We ran transition-state theory on HSE06-D3(BJ)//r²SCAN+rVV10 on the reaction [C4H9O3P]H* + HfCl4 → [C4H9O3P]HfCl3* + HCl at a full inhibitor layer of butylphosphonic acid (bound by BuPO3H2 + OH* → PC4H10O3* + H2O; 0.7 per nm²) on methylated amorphous SiO2 with 2.8 × 10¹⁴ Si-CH3/cm² and 1.4 × 10¹⁴ OH/cm² (SiOCH model) (1.45 nm² surface unit cell, gas-phase pressure of 10 Pa) (remark: not checked against measurements; a chelated product may be lower; no saddle was found; one patch of a glass that a learned potential made; the products lie above the transition state; the slab may have a lower form; with estimated vibrations) and found that its log10(r_net / s⁻¹) per site at 150 °C, competing reactions neglected is 0.6, its log10(r_net / s⁻¹) per site at 250 °C, competing reactions neglected is 3.5 and its log10(r_net / s⁻¹) per site at 350 °C, competing reactions neglected is 4.1. We ran transition-state theory on rev-vdW-DF2//r²SCAN+rVV10 on the reaction Ru(dmbd)(CO)3 → Ru(dmbd)(CO)2* + CO (Ru(dmbd)(CO)3 = tricarbonyl(2,3-dimethylbutadiene)ruthenium) on a-Al2O3 with a surface OH coverage of 7.2 per nm² (1.11 nm² surface unit cell, gas-phase pressure of 10 Pa) (remark: this method missed its lab check on sticking probabilities; one patch of a glass that a learned potential made; the slab has a lower form) and found that its log10(r_net / s⁻¹) per site at 150 °C, competing reactions neglected is -11.6, its log10(r_net / s⁻¹) per site at 250 °C, competing reactions neglected is -9.7, its log10(r_net / s⁻¹) per site at 350 °C, competing reactions neglected is -8.4 and its log10(r_net / s⁻¹) per site at 450 °C, competing reactions neglected is -7.4. When the reaction C4H12NSi* + H2O → C4H13NOSi + H* at a full inhibitor layer of bis(dimethylamino)dimethylsilane (bound by SiMe2(NMe2)2 + H* → SiC4H12N* + C2H7N; 2.0 per nm²) on β-Si3N4(0001) with 6.0 × 10¹⁴ cm⁻² OH and 6.0 × 10¹⁴ cm⁻² NH (1.50 nm² surface unit cell, gas-phase pressure of 10 Pa) is calculated with transition-state theory on r²SCAN+rVV10 (remark: this method missed its lab check on layers' densities and losses; the slab has a lower form), the log10(r_net / s⁻¹) per site at 150 °C, competing reactions neglected is -12.5, the log10(r_net / s⁻¹) per site at 250 °C, competing reactions neglected is -10.2, the log10(r_net / s⁻¹) per site at 350 °C, competing reactions neglected is -8.7 and the log10(r_net / s⁻¹) per site at 450 °C, competing reactions neglected is -7.6. We ran transition-state theory on rev-vdW-DF2//r²SCAN+rVV10 on the reaction [C4H9S]* + Ru(EtCp)2 → EtCp* + [C4H9S]Ru(EtCp) (Ru(EtCp)2 = bis(ethylcyclopentadienyl)ruthenium) at a full inhibitor layer of butanethiol (bound by BuSH → C4H9S* + ½ H2; 5.6 per nm²) on clean TiN(100) surface (1.78 nm² surface unit cell, gas-phase pressure of 10 Pa) (remark: not checked against measurements; from a constrained structure, not a true saddle; its electronic state is in doubt; the final products' energy is unknown; the reference layer relaxed to a lower form; with estimated vibrations) and found that its log10(r_net / s⁻¹) per site at 150 °C, competing reactions neglected is -90.7, its log10(r_net / s⁻¹) per site at 250 °C, competing reactions neglected is -73.5 and its log10(r_net / s⁻¹) per site at 350 °C, competing reactions neglected is -61.8.